[r²SCAN] AgMn2Ti3 (space group P4/mmm): mean Bader atomic volume of titanium = 10.6 Å3, mean Bader atomic volume of manganese = 16.7 Å3, mean Bader atomic volume of silver = 21.5 Å3